When LiCs2PS4 (P-1, #2) is calculated with r²SCAN+rVV10 shifted to the HSE06 gap, the real part of the refractive index at 589 nm with the electric field 27° off the b axis is 2.02, the index of refraction at 54° to the a-axis for a wavelength of 589 nm is 2.03 and the n (λ = 589 nm, E at 48° to c) is 2.03.
When VTlCl3 (P63/mmc, #194) is calculated with r²SCAN+U+rVV10 shifted to the HSE06 gap, the n⊥c (λ = 589 nm) is 2.03 and the real part of the refractive index for E ∥ c at 589 nm is 2.06.
When C4H7LiO6 (P21/c, #14) is calculated with r²SCAN+rVV10 shifted to the HSE06 gap, the b-axis refractive index at 589 nm is 1.45, the refractive index (589 nm, nearly ⊥ bc plane) is 1.62 and the n (λ = 589 nm, E at 4° to c) is 1.88.
We ran r²SCAN shifted to the HSE06 gap on NbGaF6 (R-3, #148) and found that its n⊥c (λ = 589 nm) is 1.66 and its real part of the refractive index for E ∥ c at 589 nm is 1.70.